DFT results

Pb2ZnO2I2 (space group C2/m) by M06-SX -> computed E_g^dir 3.392 eV
Cu2MnTiS2Se2 (space group Fmm2) by GGA-PBEsol (remark: not the ground state) -> atomic volume 20.0 Å^3/atom
lithium tantalum bismuth oxide (Li2TaBiO6) (space group R3) by HSE -> computed E_g^dir 3.473 eV
rhombohedral perovskite KNbO3, (11-20)-plane biaxial strain: -1% by HSE12s -> computed bandgap 3.68 eV
BeCu2Br2Cl2 (space group Fmm2) by r²SCAN -> ρ_calc 3.974 g/cm^3, mean nearest-neighbor separation 2.163 Å, cell parameter a 7.692 Å, lattice constant b 7.943 Å, c 10.03 Å, mean interatomic distance between chlorine and its 3 nearest neighbouring atoms 2.227 Å
Sc2HfCu2 (space group P-3m1), on the lattice of Sc2HfIr2 by TM -> density of electronic states g(E) within roughly 0.2 eV on either side of the Fermi level 1.156 states/eV per atom
HfAuZnIn (space group F-43m) by r2SCAN+rVV10 (remark: doubtful) -> average band velocity magnitude at E_F 4.995 10⁵ m/s
In7P2As4Sb (space group R3m) by HSE -> atomic volume 28.6 Å^3/atom
LaRhGa3 intermetallic (space group Fmm2) by rev-vdW-DF2 -> density of electronic states g(E) within roughly 0.4 eV on either side of the Fermi level 0.564 states/eV per atom
Ba2Sc2O5 (space group P4/mmm) by r²SCAN -> E_f -3.43 eV per atom
NiPtAg2O4 (space group P2/m), -3% uniaxial strain along [010] by PET-OMat-S (machine-learned potential) (remark: without LO-TO splitting) -> highest phonon wavenumber at q = 0 (without LO–TO splitting) 613 1/cm
Ni5Li intermetallic (space group P4/mmm) by rev-vdW-DF2 -> density of electronic states g(E) within roughly 0.2 eV on either side of the Fermi level 1.400 states/eV per atom, spin polarization near the Fermi level -71.36 %, largest single-site spin moment (m_max) 0.628 Bohr magnetons
Zr2Ir (space group I4/mmm) by r2SCAN+D3(BJ)+SOC -> E_f -0.66 eV per atom
sodium lithium titanium sulfide (NaLi3TiS4) (space group P-43m) by GGA-PBEsol (remark: without LO-TO splitting) -> highest phonon wavenumber at q = 0 (without LO–TO splitting) 498 1/cm
copper gallium iron telluride (Cu2GaFeTe4) (space group I-4) by GGA-PBEsol -> density of electronic states g(E) within roughly 0.2 eV on either side of the Fermi level 0.635 states/eV per atom, spin polarization near the Fermi level -23.48 %, largest single-site spin moment (m_max) 2.846 Bohr magnetons
sodium iridium selenide (NaIrSe2) (space group P-3m1) by r²SCAN -> atomic volume 20.5 Å^3/atom
calcium cadmium vanadium oxide (CaCdVO4) (space group Cm) by mTASK -> magnetization M 0.14 μ_B/atom
ordered ZnS0.4Se0.2Te0.4 (space group Cm), (001)-plane biaxial strain: -1% by GGA-PBEsol -> lowest optical phonon frequency at Γ (imaginary shown as negative) 47.40 1/cm
ordered Sn0.25Ge1.75C (space group P3m1), under uniaxial strain of +1% in the [11-20] direction, other dimensions fixed by PBEsol+SOC -> density of electronic states g(E) within roughly 0.4 eV on either side of the Fermi level 0.157 states/eV per atom
Fe8Co2AlSn (space group I4/mmm) by PET-OMat-S (machine-learned potential) -> E_f -0.02 eV per atom
La3PdAl3Si2 (space group P-62m) by MS1 -> atomic volume 21.9 Å^3/atom
Al3PSb2 (space group P3m1), lattice parameters set to Ga3PSb2 values by GGA-PBEsol -> lowest optical phonon frequency at Γ (imaginary shown as negative) 43.22 1/cm
ordered Cd1.5Zn0.5In (space group P4/mmm) by GGA-PBEsol -> bulk modulus B_0 53 GPa
TiAg intermetallic (space group Pmma), (010)-plane biaxial strain: -2.4% by PET-OMat-S (machine-learned potential) -> energy relative to the unstrained structure 7.844 meV atom⁻¹, half-trace of the in-plane stress tensor (compression negative) -3.158 GPa
molybdenum nitride (MoN2) (space group P-6m2) by M11 -> computed bandgap 5.20 eV
zinc titanium fluoride (ZnTiF6) (space group Fm-3m), (001)-plane biaxial strain: +1.5% by MS-PBEl -> computed E_g^dir 4.722 eV
titanium vanadium germanide (TiVGe) (space group I4/mmm), +1% uniaxial strain parallel to [100] by r²SCAN -> c 13.91 Å, ρ_calc 6.332 g/cm^3, mean nearest-neighbor separation 2.579 Å, shortest bond length from Ge to its first coordination sphere 2.591 Å, longest Ge bond length in the first coordination shell 2.634 Å, average lateral strain -0.440 %
tungsten arsenide (WAs2) (space group P-6m2) by BEEF-vdW -> bulk modulus B_0 102 GPa
NiAs-type TiSe (space group P63/mmc), -1% biaxial strain in the (11-20) plane by DFT-LDA (remark: without LO-TO splitting) -> highest phonon wavenumber at q = 0 (without LO–TO splitting) 293 1/cm
niobium telluride (NbTe) (space group P63/mmc) by HSE -> E_f -0.23 eV per atom
BN (space group F-43m), (110) in-plane biaxial strain of +2.4%, no out-of-plane cell relaxation by HSE -> computed bandgap 5.71 eV; vs experiment: unstrained BN (β, F-43m): band gap 6.27 eV (indirect)
Pb2SnSSe2 (space group Fmm2) by B1WC -> computed bandgap 0.49 eV